Computed values

[r²SCAN] YBO2Te (space group Cmc21), at a temperature of 300 K: percentage contribution of four-phonon processes to the scattering of heat-carrying phonons = 9, off-diagonal contribution to lattice thermal conductivity in percent = 2
[HSE] CaMn2AsO4 (space group C2): calculated minimum direct energy gap = 2.47 eV
[r2SCAN+SOC] Ni14RuIr (space group Amm2): orbital moment of Ru for c-axis magnetisation = 0.045 μ_B, orbital moment of Ir for c-axis magnetisation = 0.008 μ_B, Ru orbital moment for magnetization along the a axis = 0.040 μ_B, Ir orbital moment for magnetization along the a axis = 0.011 μ_B
[r²SCAN] ZrAuZn11 (space group C2/m): gold electric field gradient (Vzz) = 8.43 ×10²¹ V/m², Au-site field-gradient asymmetry parameter = 0.81
[r²SCAN] Zr4C2As (space group Cmcm): number of electrons outside the atoms per formula unit = 0.02
[r²SCAN] La5Ir2In (space group I4/mcm): iridium electric field gradient (Vzz) = 8.74 ×10²¹ V/m², Ir-site field-gradient asymmetry parameter = 0.67, magnitude of the Ir quadrupole coupling constant = 173 MHz, maximum iridium nuclear quadrupole resonance (NQR) frequency = 92.5 MHz
[r2SCAN with HSE06 band edges] BiSnSbO6 (space group P-31c), Sn on Sb's site, in the growth that favours it most: formation energy for EF in the middle of the band gap = 0.15 eV
[r²SCAN] Y3Ir2 (space group R-3c), 193Ir Mössbauer spectrum: iridium quadrupole splitting Δ = -2.89 mm/s, iridium electric field gradient (Vzz) = -18.7 ×10²¹ V/m², Ir-site field-gradient asymmetry parameter = 0.00
[r2SCAN+SOC] La2CoIn (space group P4/mmm): orbital moment of La for c-axis magnetisation = -0.016 μ_B, orbital moment of In for c-axis magnetisation = -0.003 μ_B, La orbital moment for magnetization along the a axis = -0.011 μ_B
[r2SCAN+SOC] Ba3Mg2Cu2P4 (space group P-3m1) (remark: The undoped crystal's own electrons and holes change the coefficient by 10 μV/K or more up to 10¹⁸ per cm³ at 300 K, up to 10¹⁹ at 600 K and up to 10²⁰ at 900 K, and the second set's often at heavier doping and lower temperature too. Those values hang on the gap, and on giving electrons and holes the same relaxation time. r2SCAN usually makes a gap too narrow. HSE06 gives these bands a gap of 0.72 eV): Seebeck coefficient Sc of the undoped material at 900 K = -308 uV/K
[r²SCAN] MgMnGeO4 (space group Imma): Néel transition temperature = 60 K, molecular-field ordering temperature = 137 K, asymptotic Curie temperature = -156 K, energy span of the magnon dispersion = 15 meV, largest spin-wave velocity = 6.8 km s⁻¹, minimum magnon velocity v_min = 1.7 km s⁻¹
[r²SCAN] CaRhBN (space group P4/nmm): fraction of daylight transmitted by a 10-nm-thick film = 38 %
[HSE06+SOC] W3MoS8 (space group P-6m2), holes: maximum power factor divided by relaxation time at 300 K = 4.7 ×10¹⁰ W/(m K² s), maximum power factor divided by relaxation time at 600 K = 14 ×10¹⁰ W/(m K² s), maximum power factor divided by relaxation time at 900 K = 25 ×10¹⁰ W/(m K² s)
[HSE] Na3Fe2Br8 (space group C2/m): calculated band gap = 0.85 eV
[r²SCAN] Y3Mg3RhPtCu (space group P-6): platinum electric field gradient (Vzz) = 18.6 ×10²¹ V/m², Pt-site field-gradient asymmetry parameter = 0.00
[r²SCAN] La2Pt4Zn3Ge (space group P-4m2): La-site field-gradient asymmetry parameter = 0.23